DFT-r2SCAN run on AgRhS2 (R3m) finished: electron effective mass m* = 0.28 m_e
GLLB-SC run on ZnTl2SiSe4 (I-42m) finished: electron effective mass m* = 0.35 m_e
v2-sregTM run on KIrS2 (P63/mmc) finished: electron effective mass m* = 0.41 m_e
r2SCAN+SOC run on CsRbTeF6 (P3, #143) (remark: doubtful) finished: electron effective mass m* = 4.60 m_e
DFT-PBEsol run on Pb3ZnSe2Te2 (Amm2, #38) (remark: doubtful) finished: electron effective mass m* = 0.16 m_e
TASK run on RbRhTe2 (P-3m1, #164) finished: electron effective mass m* = 0.34 m_e
r2SCAN+D3(BJ) run on LuAlBr5Cl (P1, #1) (remark: doubtful) finished: electron effective mass m* = 0.80 m_e
PBEsol+U run on SrVNO2 (P4mm, #99) (remark: doubtful) finished: electron effective mass m* = 0.66 m_e
DFT-r2SCAN run on AgAuCdSiS4 (I-4, #82) finished: electron effective mass m* = 0.18 m_e
DFT-r2SCAN run on SrYAgTe3 (Cmcm) finished: electron effective mass m* = 0.62 m_e
AM05 run on Al6WO12 (R-3, #148) (remark: doubtful) finished: electron effective mass m* = 5.99 m_e
GLLB-SC run on B5N4As (I-4) (remark: doubtful) finished: electron effective mass m* = 0.37 m_e
SG4 run on CsKNaLuF6 (I-4, #82) finished: electron effective mass m* = 0.50 m_e
DFT-PBEsol run on ZnSnCl6 (R-3, #148) finished: electron effective mass m* = 0.48 m_e
DFT-PBEsol run on Cs2AgBr (P4/mmm, #123) finished: electron effective mass m* = 0.32 m_e
TASK run on CsK3H4O4 (P1, #1) finished: electron effective mass m* = 0.51 m_e